- ZrKCs2OH5 [No. 107], +0.5% uniaxial strain along [100]: r2SCAN volume 20.8 Å³ per atom